Calculated properties

Formula	Space group	Case	Theory	Remark	Mean electron mass [electron masses]
Ag2BeS4Sn	No. 121	-	vdW-DF3-opt2	doubtful: the gap is so narrow that the bands may be inverted	0.09
Cs2PdO2	Immm	-	PBEsol	-	1.12
Bi2Ge2S2Te3	No. 160	ε_biax = +0.8% in the (0001) plane	r2SCAN+rVV10	-	0.23
ordered Hf0.75Zr0.25O2	No. 115	ε_biax = -1% in the (001) plane	PBEsol	-	0.97